Computed values

Q: What does r2SCAN+rVV10 give for the etch reaction HfO2(s) + 4 Htfac(g) → Hf(tfac)4(g) + 2 H2O(g) (tfac = trifluoroacetylacetonate) of crystalline HfO2 (space group P21/c)?
A: The ΔE_overall per atom removed is -0.33 eV.

Task: estimate the rev-vdW-DF2//r2SCAN+rVV10 result for the reaction Hf* + 4 F* + 4 Sn(acac)2(g) → Hf(acac)4(g) + 4 SnF(acac)(g) at the added Hf atom (originally bonded to 6 F) on HfF4(100) with an extra HfF4 formula unit (periodic surface cell, 1.52 nm² in area) (remark: r2SCAN+rVV10 missed its lab check on which materials etch).
Answer: ΔE_overall per atom removed 0.69 eV

Task: estimate the HSE06-D3(BJ)//r2SCAN+rVV10 result for the reaction Al* + 3 F* + 3 C2H6(g) → Al vacancy + Al(C2H5)3(g) + 3 HF(g) at a top Al atom (originally bonded to 2 O and 2 F) on amorphous Al2O3 with 7.2 F per nm² (1.11 nm² cell) (remark: r2SCAN+rVV10 missed its lab check on which materials etch; one patch of a glass that a learned potential made; the surface is metastable, as it has a lower form).
Answer: ΔE_overall per atom removed 9.08 eV

Task: estimate the RPBE//r2SCAN+rVV10 result for the etch reaction NiCl2(s) + CH3OH(g) → NiCl(OCH3)(g) + HCl(g) of crystalline NiCl2 (space group R-3m) (remark: only r2SCAN+rVV10 has a lab check's verdict).
Answer: ΔE_overall per atom removed 1.40 eV

Q: What does HSE06-D3(BJ)//r2SCAN+rVV10 give for the reaction Zr* + 4 F* + H(Me2amd)(g) → Zr vacancy + ZrF3(Me2amd)(g) + HF(g) (Me2amd = N,N'-dimethylacetamidinate) at a top Zr atom (originally bonded to already come out onto the surface, 6.4 Å from its site, and has 6 F) on fluorinated (-111) surface of monoclinic ZrO2 with 18.0 F atoms per nm² (on a reconstructed surface, cell area 1.33 nm²) (remark: r2SCAN+rVV10 missed its lab check on which materials etch; the surface has many rebuilt forms, and lower ones may exist; the surface is metastable, as it has a lower form)?
A: The ΔE_overall per atom removed is 2.69 eV.

Task: estimate the rev-vdW-DF2//r2SCAN+rVV10 result for the etch reaction MgCl2(s) + CH4(g) → MgCl(CH3)(g) + HCl(g) of crystalline MgCl2 (space group R-3m) (remark: only r2SCAN+rVV10 has a lab check's verdict).
Answer: ΔE_overall per atom removed 4.51 eV

Task: estimate the ωB97M-V//r2SCAN+rVV10 result for the reaction La* + 3 F* + 2 Ga(NMe2)3(g) → La vacancy + LaF(NMe2)2(g) + 2 GaF(NMe2)2(g) at a top La atom (originally bonded to 9 F) on LaF3(0001) surface (periodic surface cell, 1.33 nm² in area) (remark: r2SCAN+rVV10 missed its lab check on which materials etch).
Answer: ΔE_overall per atom removed 8.19 eV

Task: estimate the rev-vdW-DF2//r2SCAN+rVV10 result for the etch reaction CoCl2(s) + 2 C2H6(g) → Co(C2H5)2(g) + 2 HCl(g) of crystalline CoCl2 (space group R-3m) (remark: only r2SCAN+rVV10 has a lab check's verdict; another spin state is close in energy).
Answer: ΔE_overall per atom removed 5.11 eV

Task: estimate the ωB97M-V//r2SCAN+rVV10 result for the reaction Sc* + 3 F* + NH3(g) → Sc vacancy + ScF3(NH3)(g) at a top Sc atom (originally bonded to 5 F) on ScF3(100) at its fivefold site (1.62 nm² cell) (remark: not checked against measurements; the vacancy's form may be peculiar to r2SCAN+rVV10).
Answer: ΔE_overall per atom removed 3.97 eV

Q: What does rev-vdW-DF2//r2SCAN+rVV10 give for the etch reaction AlF3(s) + CO(g) → AlF3(CO)(g) of bulk AlF3 (space group R-3c) (remark: only r2SCAN+rVV10 has a lab check's verdict)?
A: The ΔE_overall per atom removed is 2.19 eV.

Task: estimate the r2SCAN+rVV10 result for the reaction Hf* + 4 F* + CH3OH(g) → Hf vacancy + HfF3(OCH3)(g) + HF(g) at a top Hf atom (originally bonded to 6 F) on HfF4(100) (1.52 nm² cell) (remark: this method missed its lab check on which materials etch).
Answer: ΔE_overall per atom removed 4.01 eV

Task: estimate the HSE06-D3(BJ)//r2SCAN+rVV10 result for the reaction Zn* + 2 HCl(g) + PMe3(g) → Zn vacancy holding 2 H + ZnCl2(PMe3)(g) at a top Zn atom (originally bonded to 3 O) on adsorbate-free wurtzite ZnO(10-10) (periodic surface cell, 1.34 nm² in area) (remark: not checked against measurements).
Answer: ΔE_overall per atom removed -2.31 eV

Task: estimate the rev-vdW-DF2//r2SCAN+rVV10 result for the reaction Hf* + 4 Cl* + iPrOH(g) → Hf vacancy + HfCl3(OiPr)(g) + HCl(g) at a top Hf atom (originally bonded to 4 O and 3 Cl) on chlorine-terminated m-HfO2(-111) with a Cl surface density of 9.2 nm⁻² (periodic surface cell, 1.31 nm² in area) (remark: r2SCAN+rVV10 missed its lab check on which materials etch; includes the strain of a crowded layer; may include a rearrangement of the surface).
Answer: ΔE_overall per atom removed 0.76 eV

Task: estimate the r2SCAN+rVV10 result for the etch reaction LiF(s) + HI(g) → LiI(g) + HF(g) of crystalline LiF (space group Fm-3m).
Answer: ΔE_overall per atom removed 2.48 eV

Q: What does RPBE//r2SCAN+rVV10 give for the etch reaction InF3(s) + 3 Hhfac(g) → In(hfac)3(g) + 3 HF(g) of crystalline InF3 (space group R-3c) (remark: only r2SCAN+rVV10 has a lab check's verdict)?
A: The ΔE_overall per atom removed is 1.07 eV.

Q: What does HSE06-D3(BJ)//r2SCAN+rVV10 give for the reaction Ga* + 3 F* + 3 SiCl4(g) → Ga vacancy + GaCl3(g) + 3 SiFCl3(g) at a top Ga atom (originally bonded to 6 F) on GaF3 (01-12) facet at its site of sixfold coordination (periodic surface cell, 2.01 nm² in area) (remark: r2SCAN+rVV10 missed its lab check on which materials etch)?
A: The ΔE_overall per atom removed is 1.46 eV.

Q: What does ωB97M-V//r2SCAN+rVV10 give for the reaction Zr* + 4 F* + 2 HBr(g) → Zr vacancy + ZrF2Br2(g) + 2 HF(g) at a top Zr atom (originally bonded to 6 F) on β-ZrF4(-111) slab (periodic surface cell, 1.80 nm² in area) (remark: r2SCAN+rVV10 missed its lab check on which materials etch)?
A: The ΔE_overall per atom removed is 3.17 eV.

Task: estimate the ωB97M-V//r2SCAN+rVV10 result for the reaction Sn* + 4 F* + 2 Hacac(g) → Sn vacancy + SnF2(acac)2(g) + 2 HF(g) at a top Sn atom (originally bonded to 5 O and 1 F) on surface-fluorinated rutile-type SnO2(110) with an areal F density of 9.3 nm⁻² (periodic surface cell, 1.29 nm² in area) (remark: r2SCAN+rVV10 missed its lab check on which materials etch; sensitive to the slab's thickness).
Answer: ΔE_overall per atom removed 4.92 eV

Task: estimate the ωB97M-V//r2SCAN+rVV10 result for the reaction Zn* + 2 F* + Al(CH3)3(g) → Zn vacancy + ZnF(CH3)(g) + AlF(CH3)2(g) at a top Zn atom (originally bonded to 5 F) on ZnF2(110) surface (periodic surface cell, 1.65 nm² in area) (remark: r2SCAN+rVV10 missed its lab check on which materials etch).
Answer: ΔE_overall per atom removed 2.33 eV

Task: estimate the RPBE//r2SCAN+rVV10 result for the etch reaction NiO(s) + 2 HCl(g) + 2 NMe3(g) → NiCl2(NMe3)2(g) + H2O(g) of crystalline NiO (space group Fm-3m) (remark: only r2SCAN+rVV10 has a lab check's verdict).
Answer: ΔE_overall per atom removed -1.53 eV

Task: estimate the rev-vdW-DF2//r2SCAN+rVV10 result for the etch reaction 1/2 In2O3(s) + 3 HCl(g) + en(g) → InCl3(en)(g) + 1.5 H2O(g) (en = ethylenediamine) of crystalline In2O3 (space group Ia-3) (remark: only r2SCAN+rVV10 has a lab check's verdict; the last uptake includes an O atom's return to its site).
Answer: ΔE_overall per atom removed -2.03 eV

Q: What does RPBE//r2SCAN+rVV10 give for the reaction Pd* + 2 Cl* + NH3(g) → Pd vacancy + PdCl2(NH3)(g) at a top Pd atom (originally bonded to 4 Cl) on α-PdCl2 (110) (periodic surface cell, 1.55 nm² in area) (remark: not checked against measurements)?
A: The ΔE_overall per atom removed is 1.07 eV.

Q: What does ωB97M-V//r2SCAN+rVV10 give for the etch reaction MgF2(s) + PMe3(g) → MgF2(PMe3)(g) of bulk MgF2 (space group P42/mnm) (remark: only r2SCAN+rVV10 has a lab check's verdict)?
A: The ΔE_overall per atom removed is 3.17 eV.

Task: estimate the rev-vdW-DF2//r2SCAN+rVV10 result for the etch reaction Cu(s) + 2 Htfac(g) → Cu(tfac)2(g) + H2(g) (tfac = trifluoroacetylacetonate) of bulk-phase Cu (space group Fm-3m) (remark: only r2SCAN+rVV10 has a lab check's verdict).
Answer: ΔE_overall per atom removed 1.20 eV

Q: What does rev-vdW-DF2//r2SCAN+rVV10 give for the reaction Ga* + 3 F* + DME(g) → Ga vacancy + GaF3(DME)(g) (DME = 1,2-dimethoxyethane) at a top Ga atom (originally bonded to 3 F and 2 O) on fluorinated β-Ga2O3(010) with 11.6 F/nm² (periodic surface cell, 1.37 nm² in area) (remark: not checked against measurements; the surface is metastable, as it has a lower form)?
A: The ΔE_overall per atom removed is 2.70 eV.

Q: What does RPBE//r2SCAN+rVV10 give for the reaction Hf* + 4 F* + 3 Al(CH3)3(g) → Hf vacancy + HfF(CH3)3(g) + 3 AlF(CH3)2(g) at a top Hf atom (originally bonded to 6 F) on amorphous HfOF2 (periodic surface cell, 1.39 nm² in area) (remark: r2SCAN+rVV10 missed its lab check on which materials etch; one site of one small amorphous model)?
A: The ΔE_overall per atom removed is 1.60 eV.

Task: estimate the HSE06-D3(BJ)//r2SCAN+rVV10 result for the reaction Cu* + 2 Cl* + 2 Hacac(g) → Cu vacancy + Cu(acac)2(g) + 2 HCl(g) at a top Cu atom (originally bonded to 4 Cl) on CuCl2(001) (1.67 nm² cell) (remark: r2SCAN+rVV10 missed its lab check on which materials etch; a lower magnetic state may exist; its electronic state is in doubt).
Answer: ΔE_overall per atom removed 3.35 eV

Task: estimate the rev-vdW-DF2//r2SCAN+rVV10 result for the reaction Cu* + Hacnac(g) → Cu vacancy holding 1 H + Cu(acnac)(g) (acnac = 4-iminopent-2-en-2-olate) at a top Cu atom (originally bonded to 1 O) on clean Cu2O(111) surface (periodic surface cell, 1.24 nm² in area) (remark: r2SCAN+rVV10 missed its lab check on which materials etch; its electronic state is in doubt).
Answer: ΔE_overall per atom removed 1.38 eV

Q: What does HSE06-D3(BJ)//r2SCAN+rVV10 give for the etch reaction 1/2 La2O3(s) + 3 Hacac(g) → La(acac)3(g) + 1.5 H2O(g) of crystalline La2O3 (space group P-3m1) (remark: only r2SCAN+rVV10 has a lab check's verdict)?
A: The ΔE_overall per atom removed is -0.16 eV.

Task: estimate the r2SCAN+rVV10 result for the etch reaction AgCl(s) + CH4(g) → Ag(CH3)(g) + HCl(g) of bulk AgCl (space group Fm-3m).
Answer: ΔE_overall per atom removed 3.99 eV

Q: What does ωB97M-V//r2SCAN+rVV10 give for the reaction Al* + 3 F* + 2 SiH4(g) → Al vacancy + AlH2F(g) + 2 SiH3F(g) at a top Al atom (originally bonded to 4 F and 2 O) on amorphous AlOF (on a reconstructed surface, cell area 1.39 nm²) (remark: r2SCAN+rVV10 missed its lab check on which materials etch; one site of one small amorphous model)?
A: The ΔE_overall per atom removed is 6.45 eV.